orthorhombic AuHgPb8 [C222], using the AuHgSn8 cell parameters by PBE => calculated band gap 0.00 eV